First-principles data

RuNiGe2 (P4/mmm, no. 123), (001) biaxial strain, ε∥ = +3%, ε⊥ = 0; DFT-PBEsol; electronic density of states near the Fermi level (within about 0.2 eV) 0.672 states/eV per atom